Simulation summary

compound, system, functional, result
gas-phase ligand exchange between RhHCl2 and SiH4 to form RhH2Cl and SiH3Cl, -, ωB97X-D3(BJ), first reactant's reacting Rh–Cl bond length 2.19 Å; Mayer bond order in reactant 1 of the Rh–Cl bond involved in the reaction 1.07; Hirshfeld charge of Rh in the first reactant 0.44 e; length of the reacting Si–H bond in the second reactant 1.48 Å; Mayer bond order (MBO) of the reactive Si–H bond in the second reactant 0.96; net atomic charge of Si in the second reactant from Hirshfeld analysis 0.29 e
an intermediate of the gas-phase ligand exchange RhCl(CO)2 + BBr3 → RhBr(CO)2 + BBr2Cl, "singlet, with both the old and the new bonds", ωB97X-D3(BJ), Rh–Cl distance (bond broken in the reaction) 2.38 Å; Rh–Cl Mayer BO (bond cleaved in the reaction) 0.50; B–Br distance (bond broken in the reaction) 2.10 Å; B–Br Mayer BO (bond cleaved in the reaction) 0.83; r(Rh–Br) for the bond made in the reaction 2.48 Å; Mayer bond order (MBO) of the Rh–Br bond created during the reaction 0.56
the reactant complex of the gas-phase protolysis RhCl3 + (CH3)2NNH2 → Rh(CH3N(CH3)NH)Cl2 + HCl, singlet, ωB97X-D3(BJ), Rh–Cl distance (bond broken in the reaction) 2.32 Å; Rh–Cl Mayer BO (bond cleaved in the reaction) 0.78; H–N distance (bond broken in the reaction) 1.01 Å; H–N Mayer BO (bond cleaved in the reaction) 0.92; r(Rh–N) for the bond made in the reaction 1.96 Å; Mayer bond order (MBO) of the Rh–N bond created during the reaction 1.15